formula; case; functional; remark; Co 2p3/2 binding energy (referenced to the Fermi level, calibrated to one measured line) [eV]
pristine Co(0001); "surface Co atom (bonded to 9 Co, and to Si and Br of the adsorbate; 0.2 Å above the adsorbate-free surface's top heavy atom) beside reacted SiBr4 (split into BrSi (on Co) and 3 × Br (on Co)), at a coverage of 1.19/nm²"; PBEsol ΔSCF on r2SCAN+rVV10 geometries; "its lab check passed, but had no case like this; its calibration, in a metal, may not carry over; other products may be lower; about the mean of a spin-split line"; 778.10